Computed values

ZrHfBr5Cl (Cm) by PET-MAD-S 1.6 (machine-learned potential) (remark: doubtful: it includes the strain energy of another functional's geometry) => ΔHf -1.75 eV/atom
corundum-type In2O3 (R-3c, no. 167) by r2SCAN meta-GGA => ΔHf -1.83 eV/atom [experiment: formation enthalpy = -925.92 kJ/mol (α, 298 K)]